First-principles data

Task: estimate the HSE06 hybrid DFT result for TlAsF4 [P21/m].
Answer: computed direct gap E_g^dir 5.64 eV, crystallographic density D_x 4.43 g/cm^3 and energy relative to the most stable decomposition products 6 meV/atom

Task: estimate the DFT (PBEsol) result for In2MgLu [P4/mmm].
Answer: crystallographic density D_x 7.95 g/cm^3 and density of states at the Fermi level 0.30 per eV per atom

Q: What does r2SCAN meta-GGA give for PdGeS3 [Cmmm]?
A: The computed direct gap E_g^dir is 1.24 eV.

Q: What does r2SCAN, from the Fermi surface give for PaRuGa2 [Cmcm]?
A: The mean intraband plasma frequency is 3.27 eV.

Task: estimate the r2SCAN+rVV10 result for AlGaCr4Lu2 [R-3m].
Answer: net magnetization 0.00 μB per atom

Task: estimate the r2SCAN meta-GGA result for SnHf2B2 [P-6m2].
Answer: crystallographic density D_x 11.34 g/cm^3, energy relative to the most stable decomposition products 9 meV/atom, E_coh 6.47 eV per atom and density of states at the Fermi level 0.18 per eV per atom

Q: What does r2SCAN+rVV10 give for SnGeS2 [Pmc21]?
A: The formation enthalpy is -0.39 eV per atom.

Task: estimate the HSE06+D3 result for C4H5O2N3 [P1].
Answer: formation enthalpy -0.43 eV per atom

Q: What does r2SCAN+rVV10 give for PtLi2H4 [P42/mnm]?
A: The net magnetization is 0.00 μB per atom.

Q: What does HSE06 hybrid DFT give for LiAlGe2As4 [I-4]?
A: The computed direct gap E_g^dir is 1.49 eV.

Q: What does r2SCAN, of the electrons alone, at long wavelengths give for LiCdSb [F-43m]?
A: The Δn is 0.000 and the optical refractive index is 3.509.

Task: estimate the HSE06 hybrid DFT result for TiLi2Cl6 [P-31m].
Answer: computed direct gap E_g^dir 3.12 eV

Task: estimate the r2SCAN+rVV10 result for SnGeBrF3 [P21].
Answer: formation enthalpy -1.93 eV per atom

Task: estimate the linear response in PBEsol result for Al2YSrSi2 [P63/mmc].
Answer: total EPC strength 0.33

Task: estimate the r2SCAN meta-GGA result for CuLuTe2 [P3m1].
Answer: high-frequency relative permittivity 10.63

Task: estimate the r2SCAN meta-GGA result for potassium dichloroiodate [P63/mmc].
Answer: net magnetization 0.00 μB per atom